Calculated properties

According to PBEsol, the (010) surface of TiTaAl4 (Cmcm) (18.2 Å film) has a γ_surf of 1.94 J m-2.
According to vdW-DF-cx, a (10-10)-oriented surface of hexagonal Sc3RhAl3Si2 (P-62m) (t_film = 11.4 Å) has a calculated electronic band gap of 0.00 eV.
According to MS2, tetragonal Ti4MoWP4 (P4/m) (remark: doubtful: it includes the strain energy of another functional's geometry) has a formation energy from the elements of -0.89 eV/atom.
At the PET-OMAD-S (machine-learned potential) level, Hf7TiSn4 (C2/m) shows a volume per atom of 20.6 A^3/atom.
According to PBEsol, the (11-20) surface of In4P3Sb (R3m) (6.4 Å film) has an E_vac − E_VBM of 5.05 eV.
At the r2SCAN+D3(BJ)-ATM+SOC level, a neutral Sn-site vacancy (site 2 of 4) in trigonal AuCu7Sn8 (P-3m1) (periodic cell with 48 atoms) shows a D(E) averaged from about 0.4 eV below to about 0.4 eV above E_F of 0.326 states/eV per atom.
According to r2SCAN+D3(BJ), TaMoSSe3 (P3m1) has a length of lattice vector a of 3.343 Å and a lattice constant c of 25.57 Å.
According to HISS, the (110) surface of PdAgZn2 (Fm-3m) (8.7 Å film) has a calculated electronic band gap of 0.00 eV.
According to optB86b-vdW, a freestanding sheet of orthorhombic CuAsSe2 (Pnma) (1L nanosheet) has an electron work function of 4.56 eV.
According to HSE06, a neutral Ru interstitial in monoclinic LaRuSn (C2/m) (periodic cell with 36 atoms) has a D(E) averaged from about 0.4 eV below to about 0.4 eV above E_F of 0.413 states/eV per atom.
At the r²SCAN level, neutral antisite Ta on the Mo sublattice in trigonal Ta2MoSe4Te2 (P3m1) (periodic cell with 36 atoms) (remark: doubtful: the cells may differ in a second way, such as a distortion that only some of them made, so their differences needn't come from the stated change) shows a D(E) averaged from about 0.4 eV below to about 0.4 eV above E_F of 0.532 states/eV per atom.
According to r2SCAN+SOC, neutral antisite Pd on the Ga sublattice in rhombohedral ordered PdGa0.25Al0.75 (R3) (32-site supercell, all Δμ = 0 relative to the elemental phases) (remark: doubtful: it includes the strain energy of another functional's geometry) has a formation energy E_f of 1.27 eV.
At the r2SCAN+rVV10 level, a (010)-oriented surface of orthorhombic MnPt2Zn8 (Immm) (t_film = 7.0 Å) (remark: not the ground state) shows a γ_surf of 1.16 J m-2.
According to HSE06, a Bi-on-Cd substitution (site 2 of 2) in orthorhombic BeCd3O4 (Pmn2_1) (1/12 substitution) has a calculated max. energy gap near E_F of 1.742 eV and a calculated gap between the highest occupied and lowest unoccupied levels of 0.000 eV.
At the WC level, neutral antisite Zr on the Bi sublattice (site 2 of 2) in rhombohedral CaBi2ZrO6 (R3) (periodic cell with 30 atoms) (remark: doubtful: differences from other cells or methods may come from unequal k-meshes, smearings or other settings) shows a largest local spin magnetic moment μ_spin of 0.225 μB.
At the PBEsol level, a (11-20)-oriented surface of trigonal BaCo2F6 (P-31m) (t_film = 5.3 Å) shows an E_vac − E_VBM of 5.03 eV.
According to AM05, a (101)-oriented surface of tetragonal Rh2AgSn2 (P4/mbm) (t_film = 11.4 Å) (remark: doubtful: it includes the strain energy of another functional's geometry) has a γ_surf of 1.44 J m-2.
According to HSE06, a Cd-on-Cr substitution in tetragonal CrN (I4/mmm) (1/16 substitution) has a D(E) averaged from about 0.4 eV below to about 0.4 eV above E_F of 0.181 states/eV per atom, a degree of spin polarisation around E_F of -29.50 %, a cell spin magnetic moment of 3.942 μB and a largest local spin magnetic moment μ_spin of 2.559 μB.
According to HSE06+D3(BJ), a neutral Te-site vacancy in trigonal Hf3S4Te2 (P-3m1) (periodic cell with 36 atoms) has a D(E) averaged from about 0.4 eV below to about 0.4 eV above E_F of 0.177 states/eV per atom.
At the r²SCAN level, a neutral Zn-site vacancy (site 1 of 3) in tetragonal Ca2MgZn4Al3 (P-4m2) (30-site supercell, all Δμ = 0 relative to the elemental phases) (remark: doubtful) shows a formation energy E_f of 1.12 eV.
At the HISS level, the (010) surface of Lu2Zr2O7 (C2/m) (9.2 Å film) shows a calculated direct band gap of 5.805 eV.
According to r²SCAN, a neutral Ir-site vacancy (13-fold site) in tetragonal TaIr3Al2 (P4/mmm) (24-site supercell, all Δμ = 0 relative to the elemental phases) has a formation energy E_f of 2.92 eV.
At the PBEsol level, Fe3Ni5 (Cmmm) shows a D(E) averaged from about 0.4 eV below to about 0.4 eV above E_F of 0.862 states/eV per atom, a degree of spin polarisation around E_F of -49.56 % and a largest local spin magnetic moment μ_spin of 2.750 μB.
At the r2SCAN+D3(BJ) level, Ag2CuSnSe4 (I-42m) shows a formation energy from the elements of -0.23 eV/atom.
According to LDA, Sn substituting for Pb in Pb2TiNbO6 (P4/mmm) (1 in 8) has a D(E) averaged from about 0.4 eV below to about 0.4 eV above E_F of 0.273 states/eV per atom.
At the PBEsol level, a (100)-oriented surface of monoclinic SrTeF6 (C2/m) (t_film = 4.5 Å) shows an average nearest-neighbor distance of 2.114 Å, a slab thickness d between the centres of the outermost atoms of 4.007 Å and a smallest interatomic separation of 2.004 Å.
At the SCAN level, a K-on-Sr substitution in cubic SrAu4In (F-43m) (K doping level: 25%) (remark: doubtful: the k-mesh, or the interpolation on it, may be too coarse) shows a reflectance R at λ = 589 nm of 65.98 %, a 589 nm refractive index of 2.151 and an optical extinction coefficient at a wavelength of 589 nm of 3.920.
At the r2SCAN+SOC level, the (010) surface of Ir2Si (Pnma) (6.0 Å film) shows an electron work function of 5.09 eV.
At the MACE-MPA-0 (machine-learned potential) level, a neutral La-site vacancy (next to 9 Te) in tetragonal La4BiTe7 (P-4m2) (24-site supercell, all Δμ = 0 relative to the elemental phases) shows a formation energy E_f of 5.11 eV.
According to r2SCAN+D3(BJ), triclinic ordered SnS1.5Se0.5 (P-1) has a volume per atom of 24.2 A^3/atom.
At the SG4 level, a Mg-on-Zn substitution in LiNbO3-type ZnSnO3 (R3c) (1/8 substitution) shows a substitution energy of -2.76 eV.
According to TM, the (100) surface of YAl3O6 (C2/c) (9.6 Å film) (remark: doubtful: it includes the strain energy of another functional's geometry) has a γ_surf of 2.21 J m-2.